- amorphous InGaZnO4, 24 Ga atoms, defect-free, quenched sample 8: DFT (r2SCAN) (remark: such values missed their lab check; a learned potential made the glass) mean size of the quadrupole coupling C_Q of ⁷¹Ga (over all) 17.0 MHz, mean size of the quadrupole coupling C_Q of ⁷¹Ga (over the 19 bonded to 4 O) 16.2 MHz, mean size of the quadrupole coupling C_Q of ⁷¹Ga (over the 5 bonded to 5 O) 20.1 MHz